Calculated properties

ilmenite-type zinc metagermanate [R-3, No. 148], under 3 GPa pressure
functional: HSE06@PBE
computed electronic band gap: 4.42 eV